Calculated properties

tetragonal AgK4Cl5(110) surface [I4], thickness t = 13.5 Å | LDA (remark: doubtful: it includes the strain energy of another functional's geometry) | surface energy σ 0.27 J/m2
trigonal InPd3Hf2 [P-3m1] | SevenNet-0 (machine-learned potential) | single-crystal elastic constant C11 181.0 GPa | single-crystal elastic constant C12 131.3 GPa | single-crystal elastic constant C13 108.7 GPa | single-crystal elastic constant C33 170.8 GPa | single-crystal elastic constant C44 6.76 GPa